RhPd3Sb2 (space group C2/m)
functional: r2SCAN
Fermi-level density of states: 0.59 per eV per atom

TaW<sub>2</sub>Mo<sub>8</sub> intermetallic (space group C2/m, no. 12)
functional: r2SCAN
Fermi-level density of states: 0.45 per eV per atom

Ti9O2N4 (space group P-3c1)
functional: r2SCAN
Fermi-level density of states: 0.42 per eV per atom

scandium gallium telluride Sc<sub>7</sub>Ga<sub>2</sub>Te<sub>2</sub> (space group Imm2, no. 44)
functional: r2SCAN
Fermi-level density of states: 0.58 per eV per atom

Y<sub>4</sub>CoSe<sub>2</sub>S (space group P2/m, no. 10)
functional: r2SCAN
Fermi-level density of states: 0.23 per eV per atom

iron palladium phosphide FePdP<sub>6</sub> (space group C2/m, no. 12)
functional: r2SCAN
Fermi-level density of states: 0.045 per eV per atom

TmCuAl intermetallic (space group P-62m, no. 189)
functional: r2SCAN
Fermi-level density of states: 0.56 per eV per atom

BaCu<sub>2</sub>Au<sub>9</sub> intermetallic (space group I4<sub>1</sub>/amd, no. 141)
functional: r2SCAN
Fermi-level density of states: 0.28 per eV per atom

NbNi4Ru (space group F-43m)
functional: r2SCAN
Fermi-level density of states: 1.13 per eV per atom

YPt<sub>2</sub>Sn intermetallic (space group Cmcm, no. 63)
functional: r2SCAN
Fermi-level density of states: 0.31 per eV per atom

BaSnBi intermetallic (space group Cmcm, no. 63)
functional: r2SCAN+rVV10
Fermi-level density of states: 0.37 per eV per atom

Au<sub>4</sub>GaSn intermetallic (space group Cmc2<sub>1</sub>, no. 36)
functional: r2SCAN
Fermi-level density of states: 0.35 per eV per atom

Rh<sub>3</sub>Cu<sub>4</sub> intermetallic (space group I4/mmm, no. 139)
functional: r2SCAN
Fermi-level density of states: 0.82 per eV per atom

NiIrAu intermetallic (space group P4/nmm, no. 129)
functional: r2SCAN
Fermi-level density of states: 0.77 per eV per atom

HoZn<sub>2</sub> intermetallic (space group Imma, no. 74)
functional: r2SCAN
Fermi-level density of states: 0.51 per eV per atom

hafnium bismuth arsenide Hf<sub>2</sub>BiAs (space group P6<sub>3</sub>/mmc, no. 194)
functional: r2SCAN
Fermi-level density of states: 0.24 per eV per atom

cesium calcium neptunium sulfide Cs<sub>3</sub>CaNp<sub>3</sub>S<sub>8</sub> (space group R-3m, no. 166)
functional: r2SCAN+rVV10
Fermi-level density of states: 0.27 per eV per atom

YFe4Al8 (space group I4/mmm)
functional: r2SCAN
Fermi-level density of states: 0.48 per eV per atom

terbium molybdenum sulfide TbMo<sub>6</sub>S<sub>8</sub> (space group R-3, no. 148)
functional: r2SCAN
Fermi-level density of states: 0.38 per eV per atom

Y2MgPt4Si3 (space group P-4m2)
functional: r2SCAN
Fermi-level density of states: 0.43 per eV per atom

Hf2Mn (space group Fd-3m)
functional: r2SCAN
Fermi-level density of states: 0.71 per eV per atom

AuGe2Se2 (space group C2/m)
functional: r2SCAN+rVV10
Fermi-level density of states: 0.23 per eV per atom

neodymium scandium silicide Nd<sub>2</sub>ScSi<sub>2</sub> (space group P4/mbm, no. 127)
functional: r2SCAN
Fermi-level density of states: 0.59 per eV per atom

lanthanum iridium copper germanide La<sub>2</sub>Ir<sub>4</sub>CuGe<sub>3</sub> (space group P-4m2, no. 115)
functional: r2SCAN
Fermi-level density of states: 0.50 per eV per atom